First-principles data

formula & system & functional & remark & Bader charge of C (ground state) [e] & Bader charge of C (with the core hole, counting its charge) [e] & adsorbate's gain of Bader electrons with the core hole (which overstates the charge transfer) \\
\hline
bare alpha-Al$_2$O$_3$ (1$\bar{1}$02) & C atom (bonded to 2 O and C, and to O of the surface) of intact adsorbed acetic acid, at a coverage of 0.82/nm² & r2SCAN on r2SCAN+rVV10 geometries & at best metastable, as a reacted form is lower & 1.45 & 0.40 & 0.55 \\